Crystal & Space group & System & Theory & Crystallographic density D_x [g cm⁻³] & Mean nearest-neighbour (NN) spacing [Å] & Unit cell dimension a [Å] & Unit-cell parameter b [Å] & Lattice parameter c [Å] & Mean separation ⟨d⟩ between arsenic and its 4 closest neighbors [Å] \\
\hline
Th2CuAgAsPO2 & No. 25 & 1 + 1 superlattice & r2SCAN & 9.400 & 2.466 & 3.960 & 3.970 & 8.690 & 2.649 \\